| crystal | symmetry | functional | magnetic moment [μB/atom] |
|---|---|---|---|
| AlRu₂Sc | P4/mmm | r²SCAN | 0.0 |
| BePtRu₂ | P4mm | GGA-PBEsol | 0.0 |
| OsBaNaH₇ | C222₁ | GGA-PBEsol | 0.0 |
| CsZnP | P4/nmm | r2SCAN+rVV10 | 0.0 |
| LiHCl₂ | P4̄2₁m | r²SCAN | 0.0 |
| Au2P3 | C2/m | r2SCAN+rVV10 | 0.0 |
| AgLaRaCl₆ | P6̄ | r2SCAN+rVV10 | 0.0 |
| In₂Se₂S | R3m | optB86b-vdW | 0.0 |